- LaEu2TaO6 in C2/m: hybrid DFT (HSE06) calculated minimum direct band gap 2.01 eV